Computed values

1. Rb2ZrCl4Br2 (I4/m), (101) surface, 17.9 Å film: DFT (r2SCAN) VBM depth below vacuum 6.98 eV
2. K2CdSiTe4, (100) film, about 13 Å thick (on the ordered crystal's own axes), with S for the outermost Te: DFT (r2SCAN) electron affinity 3.37 eV
3. Sc2Co3Pt (R-3m, #166), Zn-on-Co substitution (Zn_Co), x_Zn = 16.7%: TASK near-Fermi-level density of states (DOS, window half-width ≈ 0.4 eV) 0.676 states/eV per atom, near-EF spin polarization -34.16 %, net μ_spin per cell 4.958 μB, max. atomic spin moment ms 1.674 μB
4. Zr3Ir4 (R-3, #148): r2SCAN+rVV10 near-Fermi-level density of states (DOS, window half-width ≈ 0.4 eV) 0.567 states/eV per atom
5. Ga2AlN2P (Imm2, #44), neutral Al-on-P antisite defect (Al_P), 30-atom cell, chemical potentials of the pure elements: mBEEF (remark: doubtful: it includes the strain energy of another functional's geometry) E_f 3.05 eV
6. Sr2Zn3Ga5 (P-4m2, #115), neutral Ga-site vacancy (V_Ga) (site 4 of 4), 30-atom cell, chemical potentials of the pure elements: hybrid DFT (HSE06) (remark: doubtful: it includes the strain energy of another functional's geometry) E_f 1.11 eV
7. ZnHg3S2Se2 (C2, #5): DFT (PBEsol) shear modulus (VRH average) 18.07 GPa, VRH-averaged elastic modulus E 49.18 GPa, highest phonon frequency at q = 0 for the cell used in the calculation 290.1 cm^-1, energy relative to the composition-weighted average of Hg2SSe and Zn2SSe in their I-42d forms 7.335 meV per atom, Poisson's ratio (Hill) 0.361, polycrystalline longitudinal sound velocity 3.380 km s⁻¹
8. (110)-oriented Ta2NbRu surface (Fm-3m, #225), slab thickness = 11.3 Å: HISS+SOC near-Fermi-level density of states (DOS, window half-width ≈ 0.2 eV) 0.605 states/eV per atom
9. (100)-oriented Ti3TaW4 surface (Cmm2, #35), slab thickness = 7.9 Å: DFT (r2SCAN) γ_surf 2.92 J m-2
10. HfZrSn2Se8 (P-1): vdW-DF-C09 computed band gap Eg 0.00 eV
11. Hf2Zr2TaNb3Sn4 (C2, #5): DFT (PBEsol) atomic volume 20.5 Å3/atom
12. CoPd3 (P4/mmm), (110) surface, 5.7 Å film: DFT (r2SCAN) work function φ 4.86 eV
13. Cu4AlGa3O8 (C2/m, #12): DFT (PBEsol) (remark: doubtful) reciprocal of the direction-averaged inverse hole effective mass 3.643 m0
14. InCdBr3 (Pnma, #62): PET-OMat-S (machine-learned potential) atomic volume 33.0 Å3/atom
15. WV2IrO8 (Imm2, #44), Sc-on-vanadium substitution (Sc_V) (site 2 of 2), 1 out of 6: DFT (r2SCAN) length of lattice vector a 6.526 Å, lattice parameter b 6.585 Å, c 5.972 Å, avg. dopant–NN distance (6 neighbors) 2.087 Å, ΔV_atom/V_atom 1.483 %
16. MnCo3Ga2 (Cmmm, #65): DFT (PBEsol) formation energy per atom -0.24 eV per atom
17. (010)-oriented WSi3C4 surface (Cm, #8), slab thickness = 6.2 Å: hybrid DFT (HSE06) computed Eg (direct) 0.276 eV
18. (001)-oriented LaNiAu2 surface (Cmcm, #63), slab thickness = 7.5 Å: hybrid DFT (HSE06) (remark: doubtful: it includes the strain energy of another functional's geometry) γ_surf 1.15 J m-2
19. ScPd6Ge2 (P-62m, #189): DFT (PBEsol) formation energy per atom -0.60 eV per atom
20. NiTa2Se6, Br-on-Se substitution (Br_Se) (site 2 of 3) in a sheet, 1 out of 18: hybrid DFT (HSE06) (remark: doubtful) work function φ 5.08 eV
21. (110)-oriented Heusler MnRu2Ga surface (Fm-3m, #225), slab thickness = 4.2 Å: DFT (PBEsol) (remark: not the ground state) γ_surf 2.47 J m-2
22. HgBi2 (P-3m1, #164): v2-sregTM (remark: doubtful) ⟨vF⟩ 6.638 10⁵ m/s
23. Sr2MgGa3Sn4 (C222), neutral Ga vacancy (5-fold site), 30-atom cell: DFT (r2SCAN) near-Fermi-level density of states (DOS, window half-width ≈ 0.4 eV) 0.361 states/eV per atom
24. (100)-oriented InAl4N5 surface (I-4, #82), slab thickness = 3.5 Å: MGGAC VBM depth below vacuum 6.04 eV
25. SrLa2Ag2Al7 (C2/m, #12): DFT (r2SCAN) length of lattice vector a 9.905 Å, lattice parameter b 5.719 Å, c 9.622 Å
26. Si5C3 (P3m1, #156), neutral Si-site vacancy (V_Si) (site 3 of 5), calculated in a cell of 32 atoms: GFN1-xTB (tight binding) near-Fermi-level density of states (DOS, window half-width ≈ 0.4 eV) 0.146 states/eV per atom
27. Ca3LaSn12 (P4/mmm, #123), neutral La-on-Ca antisite defect (La_Ca) (site 1 of 2), calculated in a cell of 32 atoms: AM05 near-Fermi-level density of states (DOS, window half-width ≈ 0.4 eV) 0.478 states/eV per atom
28. Nb4VIr5 (P4/mmm, #123): PET-MAD-S 1.6 (machine-learned potential) (remark: without LO-TO splitting) highest-frequency Γ mode without LO–TO splitting 310 cm^-1
29. La3Rh2PtSn3 (P31m, #157): BEEF-vdW near-Fermi-level density of states (DOS, window half-width ≈ 0.4 eV) 0.541 states/eV per atom
30. (10-10)-oriented Hf2Co3Al surface (P63/mmc, #194), slab thickness = 13.0 Å: AM05 (remark: doubtful: it includes the strain energy of another functional's geometry) γ_surf 2.90 J m-2
31. In6P4SbAs (Pm, #6): DFT (r2SCAN) energy relative to the composition-weighted average of In3P2As and In3P2Sb in their Pmm2 forms 1.186 meV per atom
32. CaSn2 (R-3m), (11-20) surface, 4.4 Å film: DFT (r2SCAN) near-Fermi-level density of states (DOS, window half-width ≈ 0.2 eV) 0.446 states/eV per atom